DFT results

Calculations on AuInS2 (R-3m) (uniaxial strain ∥ [0001]: +2%) with PET-MAD-S 1.6+D3(BJ) (machine-learned potential) yield an E_strain of 5.897 meV/atom and a uniaxial stress (+ tensile, − compressive) of 4.083 GPa. With r²SCAN, we obtain for L1₂-ordered Pt3Ag (remark: doubtful) a density of states N(E) averaged over approximately EF ± 0.2 eV of 0.884 states/eV per atom.